Calculated properties

compound  space group  case  functional  remark  result
amorphous indium-zinc oxide (1:5 In:Zn)  -  Zn atom (bonded to 3 O at 1.84 to 1.97 Å), undefected host, quenched structure no. 6  LAK on r2SCAN geometries  such values missed their lab check; a learned potential made the glass  C_Q(⁶⁷Zn) 52.3 MHz
beta-Ga2O3  C2/m, No. 12  F replacing O paired with Zn replacing Ga (FO–ZnGa), charge +1, spin 1/2, on the Ga site with 4 O at a mean 1.84 Å and the O site with 3 Ga at a mean 1.91 Å, about C1 symmetry, nucleus: F with 1 Zn at 2.02 Å and 2 Ga at 2.07 to 2.10 Å, part of the defect, 3.1 Å from the atom with the most spin  PBEsol on HSE06 geometries  in a test radical the isotropic part was over 25% off the all-electron value  ¹⁹F isotropic hfc constant -4.03 MHz; anisotropic hf coupling A_aniso of ¹⁹F (A∥ = A_iso + 2A_aniso) 3.52 MHz
adsorbate-free Ir(111)  -  C atom (bonded to 3 H and N) of intact adsorbed MeNH2, adsorbed at a surface density of 0.98 × 10¹⁴ per cm²  r2SCAN ΔSCF on r2SCAN+rVV10 geometries  not checked against measurements  core-level C 1s binding-energy shift (relative to C bonded to 3 H and N in gaseous MeNH2, after adding the adsorbate-free surface's work function) -0.46 eV; initial-state part of the C 1s shift (relative to C bonded to 3 H and N in gaseous MeNH2, after adding the adsorbate-free surface's work function) 2.05 eV; final-state (screening) part of the C 1s shift (relative to C bonded to 3 H and N in gaseous MeNH2, after adding the adsorbate-free surface's work function) -2.51 eV
wurtzite AlN  P63mc  Pd on Al's site, charge -3, no free-carrier scattering, averaged over directions  PBEsol (partly with r2SCAN force constants) + T-matrix and Boltzmann transport  the same calculation in r2SCAN missed its lab check on dopants that give free carriers; the defect's scattering is probably a little low; from a small supercell, whose images affect the defect strongly; rough, as an atom is too loosely held to be harmonic  concentration of defects at which the phonon thermal conductivity at 300 K falls by 10% 2.9e+18 cm⁻³; concentration of defects at which the phonon thermal conductivity at 300 K falls by 50% 3.7e+19 cm⁻³
hydrogen interstitial (H_i) in amorphous In-Sn oxide with In:Sn = 5:1  -  155-atom model no. 1, E_F = E_CBM, chemical potential from ½H2  DD-PBE0  a learned potential made the glass; not checked against measurements  formation energy at the most stable site in charge state +1 -1.51 eV; formation energy at the most stable site in charge state -1 (hydride only at charge -1) 0.97 eV
the gas-phase protolysis Ti(N(CH3)2)4 + (CH3)2NNH2 → Ti(CH3N(CH3)NH)(N(CH3)2)3 + HN(CH3)2  -  -  PW6B95-D3(BJ)//ωB97X-D3(BJ)  the same calculation in ωB97M-V missed its lab check on activation energies  298 K activation enthalpy for the singlet channel measured from the separated-reactant asymptote 32.3 kJ/mol
reaction MoO2(acac)2* → MoO(acac)2* + O* on Mo(321)  -  acac: acetylacetonate  harmonic transition-state theory on rev-vdW-DF2  this method missed its lab check on barriers; the barrier may be far too high, as the path may not begin at the reactant's lowest pose  log10(k_f/s⁻¹) at 200 °C 5.7; log10(k_f/s⁻¹) at 300 °C 7.1; log10(k_f/s⁻¹) at 400 °C 8.1; log₁₀(k_−1/s⁻¹), reverse step, per site with θ = 1 for each reacting adsorbate, T = 300 °C -4.2
a-InGaZnO4 (6.9 OH/nm²)  -  band of the bend of OH bonded to two Zn (mixed with the Mo-O stretch of O bonded to Ga and Mo; the 2nd highest in wavenumber of 3 such; one mode per cell) at the reacting site before the step O-MoO2Cl* + H2O → O-MoO2(OH)* + HCl (earlier: MoO2Cl2 binds at O-H and loses Cl as HCl), cell area 1.2 nm²  DFT-PBEsol  not checked against measurements; one small patch, and a learned potential made the glass  infrared intensity I_⊥ (per cell, field perpendicular to the surface plane) 0.5 km/mol